DFT results

## Cr9FeSi6 [I4/m]
PBE results
unit-cell edge length a: 5.968 angstrom
unit cell dimension c: 10.90 angstrom